HSE06 predicts that a random solid solution of Hf$_{0.625}$Zr$_{0.375}$O$_{2}$ in #61 has a computed bandgap of 5.6 eV.

r²SCAN predicts that Ge in dilute solid solution in delta-WC (remark: it replaces C; with a chemical potential of -0.35 eV for the replaced atom) has an enthalpy of solution from the pure element of 4.26 eV.

r2SCAN with HSE06 band edges predicts that a substitutional Pm impurity at the Ca site in ZnCaSrP$_{2}$ in #36 (at the defect's most favorable μ limit) has a charge-state +1 formation energy (E$_{F}$ at the VB maximum) of -0.13 eV and a charge-state 0 formation energy (E$_{F}$ at the VB maximum) of 0.84 eV.

r2SCAN with HSE06 band edges gives a Hf interstitial in HfCaS$_{3}$ in #62 (remark: further charges may be stable) an emission linewidth at 300 K for hole capture by the +3 charge state of 0.40 eV.

r2SCAN with HSE06 band edges gives an O vacancy in Sn$_{2}$TiO$_{4}$ in #135 (Wyckoff position 8g (0.34, 0.84, 0.25)) (remark: further charges may be stable) a ZPL (e⁻ capture at q = +2) of 1.22 eV, an E$_{rel}$ (e⁻ capture at q = +2) of 0.43 eV, a ⟨ħω⟩ (e⁻ capture, initial q = +2) of 48 meV, a lower limit on the Huang–Rhys factor for electron capture by a center of charge +2 of 8.9, a classical ΔE$_{b}$ for nonradiative electron capture at charge +2 of 0.37 eV and a PL peak position for radiative electron capture by the +2 charge state of 0.79 eV.

r²SCAN gives a self-trapped hole (STH) in ScBaRbSi$_{3}$O$_{9}$ in #14 a trapping energy of 1.05 eV, a level energy relative to the VBM (E − E$_{VBM}$) of 2.46 eV, a lattice distortion energy of 1.41 eV and a barrier height for site-to-site hopping of 0.53 eV.

r²SCAN predicts that the interchange of one Mo atom and one Zr atom in Mo$_{4}$Zr$_{9}$O$_{3}$ in #194 (charge: 0) has a ΔE for site exchange of a nearby atom pair of 2.11 eV.

r²SCAN gives orthorhombic RuMoP a V/N of 13 Å^3/atom.

PBE0 predicts that the F–vacancy complex ($\mathrm{F_{O}}$–$\mathrm{V_{Ge}}$) in α-quartz GeO$_{2}$ (remark: F_O–v_Ge(+1) can rearrange into a lower defect; F_O–v_Ge can rearrange into a lower defect; v_Ge can rearrange into a lower defect) has a complex binding energy ($\mathrm{F_{O}}$ (q = +1) + $\mathrm{V_{Ge}}$ (q = 0) ⇌ ($\mathrm{F_{O}}$-$\mathrm{V_{Ge}}$) (q = +1), positive means attraction) of 2.42 eV.

r²SCAN predicts that the (1 0 0) face of PbNi$_{6}$Y$_{12}$ in #204 (outermost layer Ni, subsurface 4 Y and Y$_{4}$Ni$_{4}$Pb) has a γ$_{surf}$ of 1.2 J m⁻².

r²SCAN predicts that the In–Sr complex ($\mathrm{In_{Hf}}$–$\mathrm{Sr_{Hf}}$) in monoclinic HfO$_{2}$ in #14 (remark: the host may rearrange around In_Hf–Sr_Hf(0)) has a metastable trap level E$_{t}$ − E$_{v}$ (+1/0) of -0.66 eV.

r2SCAN with HSE06 band edges gives a substitutional K impurity at the Ba site in 1:2 ordered perovskite Nb$_{2}$MgBa$_{3}$O$_{9}$ (2d position, fractional coordinates 1/3, 2/3, 0.33, growth conditions that best promote this defect) a formation energy ΔE$_{f}$ with the Fermi level at the center of the bandgap of -0.15 eV.

HSE06 predicts that the Ca–Li complex ($\mathrm{Ca_{Al}}$–$\mathrm{Li_{Al}}$) in wurtzite AlN in #186 (remark: the host may rearrange around Ca_Al–Li_Al(+1)) has a complex binding energy ($\mathrm{Ca_{Al}}$ (q = 0) + $\mathrm{Li_{Al}}$ (q = +1) ⇌ ($\mathrm{Ca_{Al}}$-$\mathrm{Li_{Al}}$) (q = +1), positive means attraction) of 1.29 eV.

r²SCAN predicts that the (1 0 0) face of PtPdLa$_{2}$ in #38 (outermost layer LaPt, subsurface LaPd) has a work function φ of 3.0 eV.

r2SCAN+rVV10 with HSE06 band edges predicts that a substitutional Li impurity at the Ca site in Sn$_{2}$CaF$_{6}$ in #2 (at the defect's most favorable μ limit) has a charge-state +1 formation energy (E$_{F}$ at the VB maximum) of 1.02 eV, a charge-state 0 formation energy (E$_{F}$ at the VB maximum) of 1.68 eV and a charge-state -1 formation energy (E$_{F}$ at the VB maximum) of 2.97 eV.

r2SCAN with HSE06 band edges predicts that a Si vacancy in SnZn$_{2}$SiN$_{4}$ in #31 has a zero-phonon line energy E$_{ZPL}$ for capture of a hole by the defect with charge +1 of 1.34 eV, a Franck–Condon shift for hole capture at charge +1 of 0.57 eV, an average vibrational quantum for hole capture by a center of charge +1 of 63 meV, a Huang–Rhys factor (lower bound) for hole capture in the +1 charge state of 9.0, a classical nonradiative hole-trapping barrier (defect charge +1 before capture) of 0.26 eV and an emission maximum assuming radiative hole capture by a center of charge +1 of 0.77 eV.